1. Cu2InAlS2Se2 in C2: DFT (r2SCAN) theoretical minimum direct band gap 0.932 eV
2. MgAg2SnS4 in P-42m, Pb substituting for Ag, 1 in 8: DFT (r2SCAN) cell length a 5.665 Å, unit-cell edge length c 6.126 Å, average nearest-neighbor distance at the 4-coordinate dopant site 2.810 Å, lattice volume change on a per-atom basis 2.951 %